{"formula": "irarsite (IrAsS)", "sg": "P213", "xc": "vdW-DF3-opt2", "V/N [Å^3/atom]": 17}